[r2SCAN+U] Cs2Np2(PO4)F7 (P21/c, No. 14): field gradient Vzz (P) = 0.66 ×10²¹ V/m², field gradient's asymmetry (P) = 0.63
[r2SCAN+rVV10] CsTlNbBr6 (C2/c, No. 15): field gradient Vzz (Nb) = 12.8 ×10²¹ V/m², field gradient's asymmetry (Nb) = 0.24, quadrupole coupling size (Nb) = 99.0 MHz, highest NQR line (Nb) = 16.4 MHz
[r²SCAN] RbNaTl4 (P6/mmm, No. 191): field gradient Vzz (Rb) = -0.95 ×10²¹ V/m², field gradient's asymmetry (Rb) = 0.00, quadrupole coupling size (Rb) = 3.07 MHz, highest NQR line (Rb) = 1.53 MHz, field gradient Vzz (Na) = 0.22 ×10²¹ V/m², field gradient's asymmetry (Na) = 0.00
[r2SCAN+U] MgCoF6 (R-3, No. 148): field gradient Vzz (Mg) = -0.13 ×10²¹ V/m², field gradient's asymmetry (Mg) = 0.00, quadrupole coupling size (Mg) = 0.627 MHz, highest NQR line (Mg) = 0.188 MHz, field gradient Vzz (Co) = 14.1 ×10²¹ V/m², field gradient's asymmetry (Co) = 0.00
[r2SCAN+U] orthoferrite SmFeO3 (Pnma, No. 62): field gradient Vzz (Fe) = 1.28 ×10²¹ V/m², field gradient's asymmetry (Fe) = 0.52
[r²SCAN] CeHgF6 (Fm-3m): field gradient Vzz (Ce) = 0.00 ×10²¹ V/m², field gradient Vzz (Hg) = 0.00 ×10²¹ V/m², field gradient Vzz (F) = 8.59 ×10²¹ V/m², field gradient's asymmetry (F) = 0.00
[r2SCAN+rVV10] RbYbI3 (Pnma): field gradient Vzz (Rb) = -1.02 ×10²¹ V/m², field gradient's asymmetry (Rb) = 0.69, quadrupole coupling size (Rb) = 3.31 MHz, highest NQR line (Rb) = 1.78 MHz, field gradient Vzz (Yb) = -4.27 ×10²¹ V/m², field gradient's asymmetry (Yb) = 0.90
[r²SCAN] LaPt2In5 (Immm, No. 71): field gradient Vzz (La) = 18.0 ×10²¹ V/m², field gradient's asymmetry (La) = 0.21, quadrupole coupling size (La) = 89.6 MHz, highest NQR line (La) = 19.1 MHz
[r²SCAN] ScZrAu2Ga2 (P-6m2, No. 187): field gradient Vzz (Sc) = -2.30 ×10²¹ V/m², field gradient's asymmetry (Sc) = 0.00, quadrupole coupling size (Sc) = 12.2 MHz, highest NQR line (Sc) = 2.62 MHz, field gradient Vzz (Zr) = -2.23 ×10²¹ V/m², field gradient's asymmetry (Zr) = 0.00
[r2SCAN+rVV10] BiInSn2Te5 (Cmc21, No. 36): field gradient Vzz (Bi) = 3.09 ×10²¹ V/m², field gradient's asymmetry (Bi) = 0.55, quadrupole coupling size (Bi) = 31.5 MHz, highest NQR line (Bi) = 5.13 MHz, field gradient Vzz (In) = -4.54 ×10²¹ V/m², field gradient's asymmetry (In) = 0.70
[r2SCAN+rVV10] Y6SbTe5 (C2/m, No. 12): field gradient Vzz (Sb) = 0.55 ×10²¹ V/m², field gradient's asymmetry (Sb) = 0.63, quadrupole coupling size (Sb) = 7.26 MHz, highest NQR line (Sb) = 2.04 MHz
[r2SCAN+rVV10] AlBS3 (Cmc21, No. 36): field gradient Vzz (Al) = 1.17 ×10²¹ V/m², field gradient's asymmetry (Al) = 0.22, quadrupole coupling size (Al) = 4.16 MHz, highest NQR line (Al) = 1.24 MHz, field gradient Vzz (B) = -0.41 ×10²¹ V/m², field gradient's asymmetry (B) = 0.50